Calculations on tricarbonyl(2,3-dimethylbutadiene)ruthenium adsorbed on a full inhibitor layer of (dimethylamino)trimethylsilane (bound by SiMe3(NMe2) + H* → SiC3H9* + C2H7N; 0.7 per nm²) on methylated amorphous SiO2 with 2.8 Si-CH3/nm² and 1.4 OH/nm² (model of SiOCH) (1.45 nm² cell) with r2SCAN+rVV10 (remark: one patch of a glass that a learned potential made; the slab may have a lower form) yield a d(O_ads–Si_surf), shortest of 3.23 angstrom, a precursor Ru height relative to the top of the undisturbed layer (highest heavy atom) of -0.2 angstrom and a net charge of the adsorbed molecule by Bader charge analysis of -0.01 e.